According to optB88-vdW, Ni incorporated on the Mn sublattice (next to 8 Al and 4 Mn) in Al₈Mn₅ (space group R3m) (1 out of 10) (remark: doubtful: it includes the strain energy of another functional's geometry) has a substitution energy E_sub of -0.34 eV.
At the r2SCAN+rVV10 level, Li incorporated on the Ge sublattice in indium germanate (space group Fd3̄m) (1 out of 8) (remark: doubtful: it includes the strain energy of another functional's geometry) shows a substitution energy E_sub of 6.81 eV.
At the mBEEF level, Ir incorporated on the Rh sublattice in Pt₃Rh (space group I4/mmm) (1 out of 8) (remark: doubtful: it includes the strain energy of another functional's geometry) shows a substitution energy E_sub of 0.40 eV.
According to HSE06, Sn incorporated on the Bi sublattice in Ga₄As₃Bi (space group P4̄3m) (1 out of 4) (remark: doubtful: it includes the strain energy of another functional's geometry) has a substitution energy E_sub of 0.73 eV.